{"formula": "Si", "case": "vanadium interstitial, most stable geometry for each charge state", "xc": "DD-r²SCAN", "remark": "the spin is unsure", "(+2/+1) charge transition level above the VBM [eV]": 0.40, "pressure coefficient of the energy separation from the VBM up to the (+2/+1) level [meV/GPa]": -8, "pressure coefficient of E_C − ε(+2/+1) [meV/GPa]": -9}
{"formula": "Al₃Ni₅", "sg": "Cmmm", "case": "0.2 atomic percent excess aluminum, in the setting with a shorter than b", "xc": "RPBE + dilute-defect thermodynamics", "remark": "the same calculation in r2SCAN missed its lab check on diffusion in compounds; a lower path may exist", "effective diffusion activation energy parallel to c at 300 °C, divacancy mechanism, including formation and migration terms [eV]": 3.39, "effective activation energy of Al interstitial diffusion along the c axis at 300 °C (formation + migration) [eV]": 4.68}